Calculated properties

Formula & Space group & Method & Mean energy of a set of vacancies [eV] \\
\hline
AlRu4ScSiTi & P4/mmm & DFT-r2SCAN & 1.82 \\
CoMnSc & Cmcm & DFT-r2SCAN & 2.28 \\